Simulation summary

Crystal, Case, Method, Remark, Segregation energy from its most stable site in bulk Mo (negative if bound) (mean per solute atom) [eV]
C at the asymmetric 35.4° grain boundary (1 -4 1)/(-11 -4 5) (Σ27) in bcc Mo, "lowest-energy configuration found, 3.17 solute atoms/nm²", PBEsol, not checked against measurements; the solute changed the boundary's structure, -2.40